Computed values

crystal; symmetry; case; functional; calculated E_g [eV]; measured
cinnabar (HgS); #154; -; r2SCAN+D3(BJ); 1.69; band gap = 2.1 eV (red form)
LaSc2In3N6 (lanthanum scandium indium nitride); #156; -; r2SCAN+rVV10; 0.97; -
chalcopyrite AgGaTe2; -; -; DFT-PBEsol; 0.27; band gap = 1.32 eV (chalcopyrite, 298 K, direct)
Al4SbPBi2; #82; -; DFT-HSE06; 1.22; -
OsGa3 intermetallic; #136; biaxially strained by +2.4% in the (001) plane; DFT-r2SCAN; 0.78; -
Cu2Hg2Ga2TeS5; P1; -; mTASK; 0.32; -
TiMoS3Se; #8; -; MN15-L; 0.00; -
Sr2Ni2Ru2SiGe3; C2; -; rSCAN; 0.00; -
V4NiPd intermetallic; #65; (001) biaxial strain, ε_∥ = +3%, ε_⊥ = 0; DFT-HSE06; 0.00; -
CdAl4As4S; R3m; -1% biaxial strain in the (10-10) plane; r2SCAN0; 3.01; -
MgV2S6; C2/m; -; DFT (LDA); 0.64; -
ordered Cs0.25K0.75Cl; #65; -; DFT-HSE06; 6.20; -
ScTaO4 (scandium tantalum oxide); #88; -; TASK; 4.91; -
Ga2AlP3 (gallium aluminum phosphide); #36; -; GW (G0W0 from r2SCAN); 2.41; -
hexagonal MoSi2; -; +3.6% shear deformation between [1-100] and [0001]; PBEsol0; 1.16; -
HfMnCuRh; F-43m; -; DFT (LDA); 0.00; -
Hf2N2Te; #194; -; TASK; 0.00; -
LaTeO3F; #2; -; DFT-HSE06; 5.09; -
La3Y3Bi3Te2Se; #8; pressurized to 1 GPa; DFT (LDA); 0.00; -
HfSnO4 (hafnium tin oxide); #47; -; DSH; 5.03; -
MgMnP (magnesium manganese phosphide); #129; -; DFT-HSE06; 0.00; -
ordered Ge0.625Si0.375; #38; -; DFT-HSE06; 0.82; -
CdMgSTe; Pmm2; -2.25% biaxial strain in the (100) plane; revPBE0; 2.48; -
orthorhombic CsPbBr3; -; +1.6% [001] uniaxial strain; DFT-HSE06; 3.77; -